DFT results

Compound	Space group	Case	Functional	Remark	Anisotropic component (A∥ − A_iso)/2 of the ⁹¹Zr hyperfine tensor [MHz]
monoclinic ZrO2	P21/c, No. 14	pair made of an oxygen-site vacancy and gallium at the zirconium position, charge 0, spin 1/2, on the O site with 3 Zr at a mean 2.09 Å, about C1 symmetry, nucleus: Zr with 6 O at 2.04 to 2.26 Å, with the most spin	HSE06	hardly checked against measurements for such a metal; this charge is never the stable one; the orbital term is left out, and may be large; the isotropic part lacks core polarization	-13.2